Simulation summary

Within r2SCAN+rVV10 on rescaled rev-vdW-DF2 geometries, a substitutional Mg impurity at a lattice site 1.5 Å beneath the (100) surface of W (remark: the same calculation in rev-vdW-DF2 missed its lab check on pure metals) is found to have a formation energy of substitutional Mg on the W site (referenced to the elemental solids) of 1.60 eV and a segregation energy relative to the equivalent site 4.6 Å below the surface (negative if this site is favored) of -0.17 eV.
Within RPBE, a single Cu adatom on Cu(100) with Mg in a quarter of its top layer (remark: the same calculation in r2SCAN+rVV10 missed its lab check on metal adatoms; the adatom is metastable, as it's lower once it enters or rearranges the surface; the added element's arrangement is assumed) is found to have an energy change on adsorbing an isolated atom on the surface (negative if bound) of -2.506 eV.
An In atom (neighbours O at 2.09, 2.12, 2.14, 2.16 and 2.37 Å; nearest metal Ga at 3.08 Å; 4.77 Å from the defect) at an O vacancy holding one H (charge 0; as H on metal; the missing O was bonded to 1 In and 2 Zn; nearest metals In at 1.6 Å, Zn at 2.2 Å, Zn at 2.4 Å, Zn at 3.1 Å and Ga at 3.4 Å) in a-InGaZnO (In:Ga:Zn = 1:1:2) was studied in HSE06 on r2SCAN geometries (remark: a learned potential made the glass; it may ionize in a larger cell; this form is never the stable one in HSE06), where its local s spin magnetization inside the PAW sphere equals 0.009 electrons, its p-orbital spin population in the atom's PAW sphere equals 0.004 electrons and its atomic d spin population ρd within the PAW radius equals 0.001 electrons.
a shorted capacitor of polar (Pca21) HfO2 (001) between Co-ended CoSi2(001) electrodes (8 cation planes thick, fluorite-type CoSi2 strained to fit the film, abrupt single-domain model, polarization counted from cubic fluorite) was studied in PBEsol with a finer k-mesh on r2SCAN+rVV10 geometries (remark: the same calculation in r2SCAN+rVV10 missed its lab check; the electrode is strained by up to 5.6%; includes any change in the interface's bonding), where its electron barrier with polarization pointing away from the electrode minus that with it pointing toward the electrode equals -1.11 eV.
CH3C(CH2)CH3 on Mo(111) was studied in detailed balance with unit sticking on rev-vdW-DF2 (remark: this method missed its lab check on binding energies), where its log10 of the desorption rate constant in s⁻¹ at 200 °C equals 2.6, its log10 of the desorption rate constant in s⁻¹ at 300 °C equals 5.2 and its log10 of the desorption rate constant in s⁻¹ at 400 °C equals 7.0.
one Rh atom on free-standing graphene with a divacancy whose 4 rim atoms are replaced by O was studied in r2SCAN+rVV10 (remark: this method missed its lab check), where its binding energy at the most stable site, relative to the free atom (positive = bound) equals 2.12 eV, its saddle-point energy for permeation relative to the free atom equals -0.17 eV, its energy at the most stable site relative to bulk Rh equals 3.67 eV, its saddle-point energy for Rh permeation through the sheet, relative to bulk Rh equals 5.61 eV, its energy relative to an adatom on the pristine sheet at its deepest site equals -0.72 eV and its transition-state energy of through-layer migration, adatom on the pristine layer as reference equals 1.22 eV.
Within r2SCAN-D4/SMD//B3LYP-D4 with 12 explicit outer waters, the aqueous half-reaction [Cu(C2O4)(H2O)4] + e⁻ ⇌ [Cu(C2O4)(H2O)]⁻ + 3 H2O (ligand, in any protonation state: oxalate) (remark: the method's mean absolute error on like measurements is 0.30 V) is found to have a standard half-cell reduction potential versus SHE of -0.39 V.
Within HSE06 + Boltzmann transport with a constant mean free path, YPt2Si2 (P4/nmm) (r2SCAN structure) (remark: the same calculation in r2SCAN missed its lab check) is found to have an ordinary Hall effect (OHE) coefficient in a weak a-axis magnetic field at 295 K (negative for electrons) of 1.13 ×10⁻¹⁰ m³/C, a normal Hall coefficient at 295 K in a weak magnetic field parallel to c (negative for n-type conduction) of 1.26 ×10⁻¹⁰ m³/C and an ordinary RH at 295 K (low-field limit, directional average, negative if electron-like) of 1.18 ×10⁻¹⁰ m³/C.
Within r2SCAN+rVV10, the reaction HfCl4 → HfCl2* + Cl* + Cl* (in which further bonds part too) on clean Ta(110) (in-plane cell area 1.23 nm²) (remark: this method missed its lab check on barriers; a higher saddle may lie on the way) is found to have an apparent barrier (transition state vs. separated reactants) of -3.43 eV and a largest barrier from a minimum on the path itself of 0.02 eV.
Within transition-state theory on ωB97M(2)//PBE0-D3(BJ), the gas-phase reaction ZnMe(OEt) → ZnMe(OH) + C2H4 (remark: not checked against measurements) is found to have a log10[k∞(200 °C)/s⁻¹] of -14.9, a log10[k∞(300 °C)/s⁻¹] of -9.9 and a log10[k∞(400 °C)/s⁻¹] of -6.4.
Within scalar-relativistic r2SCAN, the Ar + W system (two neutral atoms in free space) (lowest-energy state found, μ > 0 for W(δ+) polarity) is found to have a dipole at 2.2 Å internuclear separation of -3.44 D, a dipole at 2.4 Å internuclear separation of -2.75 D, a dipole at 2.6 Å internuclear separation of -2.09 D, a dipole at 2.8 Å internuclear separation of -1.53 D, a dipole at 3 Å internuclear separation of -1.08 D and a dipole at 3.25 Å internuclear separation of -0.67 D.
Within PBE0-D3(BJ)//ωB97X-D3(BJ), the gas-phase dissociative ionization e⁻ + Ni(MeCp)(OH) → Ni(OH)⁺ + MeCp + 2 e⁻ (remark: not checked against measurements) is found to have a 0 K thermochemical threshold energy of 11.72 eV.
An O atom (bonded to 1 In, 1 Ga and 1 Zn; 2.87 Å from the defect) at interstitial H (charge -1; as H on metal; nearest metals Zn at 1.6 Å, In at 2.1 Å, Ga at 2.4 Å, Ga at 3.1 Å and Ga at 3.2 Å) in a-InGaZnO (In:Ga:Zn = 1:3:2) was studied in LAK on r2SCAN geometries (remark: such values missed their lab check; a learned potential made the glass; usually not the lowest form at this charge; includes a lasting rearrangement of the glass), where its ¹⁷O C_Q equals 4.73 MHz.
Pd migration by the vacancy mechanism in TiN (Fm-3m) (on N's site, paired with a vacancy of N, rich limits set by the pure elements or spontaneous vacancies, ignoring other compounds) was studied in PBEsol on r2SCAN geometries (remark: the same calculation in r2SCAN missed its lab check; diffusion in real samples may be far faster), where its Q with thermal equilibrium vacancies (Ti-rich limit) equals 3.52 eV and its Q with thermal equilibrium vacancies (N-rich limit) equals 6.06 eV.
Within r2SCAN+rVV10, wz-AlN with O impurities on 6.25% of anion lattice sites, compensated by vacancies on 2.08% of cation lattice sites ((0001) film at +2% biaxial strain, Al47N45O3 cell, single domain) (remark: not checked against measurements) is found to have a second-order elastic constant C11 of 356 GPa, a second-order elastic constant C12 of 108 GPa, a second-order elastic constant C13 of 104 GPa, a second-order elastic constant C33 of 307 GPa and a second-order elastic constant C44 of 124 GPa.
Within r²SCAN, monoclinic P21/c Hf0.5Zr0.5O2 with 6.25% cation-site Ga doping and 1.56% of O sites vacant for charge compensation (epitaxially strained to the (001) plane of the polar phase at 0% biaxial strain, in its own lowest-energy orientation, single Hf15Zr15Ga2O63 SQS) (remark: not checked against measurements) is found to have a total energy difference with respect to the Pca2_1 ferroelectric film of -38.1 meV per formula unit.
Within RPBE ΔSCF on r2SCAN+rVV10 geometries, a C atom (in C14H17Ru; bonded to 3 C and Ru) of reacted Ru(EtCp)2 (split into C14H17Ru (on Ir) and H (on Ir)) on clean Ir(111) (surface coverage 0.98 nm⁻²) (remark: its lab check passed, but had no case like this; other products may be lower) is found to have a C 1s binding energy (referenced to the Fermi level, calibrated to one measured line) of 284.73 eV.
Within a collision-limit estimate on r2SCAN-D4//PBE0-D3(BJ) with Lindemann falloff, the gas-phase reaction ScBr3 → ScBr2 + Br (remark: not checked against measurements) is found to have a common logarithm of an upper bound to k in s⁻¹ at 300 °C, N2 bath gas at 100 Pa of -25.6.
NH3 adsorbed at the a-SiO2 surface with an F density of 4.1 per nm² (molecular adsorption, coverage 0.69 nm⁻²) was studied in r2SCAN+rVV10 (remark: not checked against measurements; one small patch, and a learned potential made the glass; the surface is metastable, as it has a lower form), where its adsorbate binding energy Eb (more negative = stronger binding) equals -0.60 eV.
The reaction Ru(EtCp)2 → C14H17Ru* + H* (by C-H scission; Ru(EtCp)2 = bis(ethylcyclopentadienyl)ruthenium) at a full inhibitor layer of acetic acid (bound by AcOH + OH* → C2H3O2* + H2O; 5.7 per nm²) on native oxide of Co metal (wurtzite CoO(0001) model, 5.7 bridging OH groups per nm²) (at a gas pressure of 10 Pa, in a 1.40 nm² simulation cell) was studied in transition-state theory on rev-vdW-DF2//r2SCAN+rVV10 (remark: not checked against measurements; a higher saddle may lie on the way; this method nearly closes the oxide's gap; with estimated vibrations), where its Arrhenius activation energy Ea with the adsorbed state as initial state, T = 250 °C equals 2.47 eV, its log10 k_fwd (k_fwd in s⁻¹, adsorbed reactant) at 250 °C equals -10.7, its log10 of the rate constant of the reverse reaction in s⁻¹ at 250 °C equals 12.1 and its log10 of the gross forward rate per site in s⁻¹ at 250 °C, not corrected for the reverse reaction equals -20.6.
Within r²SCAN, an In atom (with a share of the trapped electrons; neighbours O at 2.08, 2.14 and 2.23 Å; nearest metal In at 2.83 Å; 1.76 Å from the defect) at an O vacancy (charge 0; the missing O was bonded to 3 In; nearest metals In at 1.8 Å, In at 1.9 Å, In at 2.7 Å, Zn at 3.0 Å and Zn at 3.3 Å) in amorphous In-Zn oxide (In:Zn = 1:1) (remark: such values missed their lab check, which had only other elements; a learned potential made the glass; the sign means little, as η is near 1) is found to have a ¹¹⁵In NMR quadrupolar coupling parameter C_Q of 269 MHz and a ηQ of 0.98.
Within HSE06 on r2SCAN+rVV10 geometries, a free-standing (110) slab of tetragonal (P42/nmc) HfO2 with 5 cation layers (Miller indices referred to a 3.6 × 3.6 × 5.2 Å cell, clean surface, symmetry-constrained) (remark: not checked against measurements; keeps its phase only while its symmetry is held; the k-mesh can miss a band edge) is found to have an ionisation energy (mean of both faces) of 8.20 eV, an electron affinity averaged over both surfaces of 3.18 eV and a calculated Eg (counting any surface states) of 5.02 eV.
interstitial molecular N2 in amorphous In-Ga-Zn-O with In:Ga:Zn of 4:1:1 (charge 0, as an N2 molecule, with N bonded to Zn at 2.42 Å, and N bonded to no metal) was studied in r²SCAN (remark: a learned potential made the glass), where its bond length d(N-N) equals 1.096 Å, its largest harmonic vibrational wavenumber with only the defect atoms free to move equals 2363 cm-1 and its avg. Bader charge per atom of that N equals -0.05 e.
Within ωB97X-D3(BJ), gaseous GaMe(nPr)⁻ (singlet, anion of: methyl(propyl)gallium) is found to have a zero-point energy of 3.423 eV.